DFT results

| Crystal | Symmetry | System | Method | Distance from the Pt atom to its nearest neighbour, P (charge -2) [Å] | Displacement of the Pt atom from the lattice site (charge -2) [Å] |
|---|---|---|---|---|---|
| GaAl3P4 | P-43m | Pt on Ga's site, an ordered alloy | HSE06 hybrid DFT | 2.35 | 0.01 |